[CCSD(T)//PBE0-D3(BJ)] the gas-phase reaction SnH3(NEtMe) → SnH2 + HNEtMe (remark: not checked against measurements): activation enthalpy at 298 K (one step) = 179.3 kJ/mol
[PBE0-D3(BJ)//ωB97X-D3(BJ)] vapor-phase oxidative addition (OA) step Co(CH2CHCH2)(CO)2 + H2O → CoH(CH2CHCH2)(OH)(CO)2 (remark: the same calculation in ωB97M-V missed its lab check on activation energies): activation enthalpy at 298 K (from separated reactants, singlet path) = 154.6 kJ/mol
[ωB97M-V//PBE0-D3(BJ)] gas-phase reaction Hf(NEt2)4 + HF → HfF(NEt2)3 + HNEt2 (remark: not checked against measurements; the reactants first form a complex; the barrier from the reactants' complex may be much higher): activation enthalpy at 298 K (one step, from separated reactants) = -42.6 kJ/mol, Gibbs energy of activation at 298 K and 1 bar (one step, from separated reactants) = 5 kJ/mol, Gibbs energy of activation at 500 K and 1 bar (one step, from separated reactants) = 37 kJ/mol, Gibbs energy of activation at 700 K and 1 bar (one step, from separated reactants) = 70 kJ/mol
[PBE0-D3(BJ)//ωB97X-D3(BJ)] bimolecular gas-phase abstraction step H + TiF4 → TiF3 + HF (remark: the same calculation in ωB97M-V missed its lab check on activation energies): activation enthalpy at 298 K (from separated reactants, doublet path) = 72.6 kJ/mol